Computed values

We ran HSE on Ba2 O6 Os1 Y1 (110) (Fm-3m) (thickness t = 5.9 Å) (remark: not the ground state) and found that its net magnetization is 0.30 μB/atom.
We ran r²SCAN on Al1 Co1 Cu1 (100) (P21/m) (thickness t = 7.7 Å) and found that its net magnetization is 0.57 μB/atom.
When O12 Ru2 Y5 (C2/m) is calculated with GGA-PBEsol, the net magnetization is 0.26 μB/atom.
We ran r2SCAN+rVV10 on O3 V1 Zn1 (010) (Cmcm) (thickness t = 15.2 Å) and found that its net magnetization is 0.20 μB/atom.
When the (010) surface of RuInO4 (P2/c) (11.4 Å film) is calculated with r²SCAN (remark: not the ground state; doubtful: two programs disagree under PBEsol), the net magnetization is 0.50 μB/atom.
When Co3 Ge2 Ru3 Si1 (P-62m) is calculated with GGA-PBEsol, the net magnetization is 0.59 μB/atom.
We ran r2SCAN+rVV10 on a 2D sheet of Pt1 Se10 Sn2 V2 (Cm) (2L) (remark: not the ground state) and found that its net magnetization is 0.14 μB/atom.
We ran r²SCAN on CrFe5Pd2 (I4/mmm) (remark: doubtful) and found that its net magnetization is 1.23 μB/atom.